DFT results

Within rev-vdW-DF2, the band of the antisymmetric N-C stretch of CH3 bonded to N (mixed with the rock of CH3 bonded to N; one mode per cell) at the reacting site after the step O-H* + SiMe2(NMe2)2 → O-SiMe2(NMe2)* + HNMe2 on α-cristobalite SiO2(101) with 4.9 single silanols per nm² (1.6 nm² cell) (remark: not checked against measurements; the product may have lower forms) is found to have an IR band intensity per simulation cell (electric field along the surface normal) of 0.4 km/mol.